Compound & Symmetry & Theory & Enthalpy of formation [eV atom⁻¹] \\
\hline
tetragonal TaNbS & #99 & HSE06+D3(BJ) & -0.86 \\